ordered NiGe₀.₅Si₀.₅ (space group P2₁/m, #11), -2% uniaxial deformation along [010] by PBE => density of states N(E) averaged over approximately EF ± 0.2 eV 0.328 states/eV per atom, total energy per atom referenced to zero strain 1.722 meV atom⁻¹, applied uniaxial stress (σ > 0 for tension) -1.682 GPa
Ti2AlRuO6 (space group R3) by SevenNet-0 (machine-learned potential) => formation enthalpy -2.47 eV per atom